DFT results

[optB88-vdW] orthorhombic intermetallic LaPtGa2(100) surface (Cmcm), d_slab = 8.7 Å: work function = 3.74 eV
[optB86b-vdW] Sc3ZrCo8 (R3m), Hf substituting for Sc (next to 12 Co, 1 Sc and 3 Zr), 1 in 9 (remark: doubtful: it includes the strain energy of another functional's geometry): substitution energy = -0.05 eV
[DFT (PBEsol)] tetragonal CuGa2AsTe2(100) surface (I-4m2), d_slab = 6.2 Å (remark: doubtful): work function = 4.60 eV
[r2SCAN+D3(BJ)+SOC] monoclinic gallium aluminum nitride (Ga2Al5N7) (C2/m): volume = 8.5 Å³/atom